DFT results

formula, symmetry, case, theory, remark, result
CO2, P6222, -, WC, doubtful, directionally averaged hole effective mass (harmonic mean) 1.711 mₑ
HfN2W, P-6m2, -, PET-OMAD-S (machine-learned potential), without LO-TO splitting, maximum zone-center phonon frequency (no LO-TO splitting) 583 cm^-1
CrGeTe3, -, "isolated sheet, +3.2% biaxial strain in its plane", HSE06, -, IP 5.64 eV
Mg2O6SiSn, R3, +3% biaxial strain in the (0001) plane, PBEsol+D3(BJ), -, effective mass of electrons 0.36 mₑ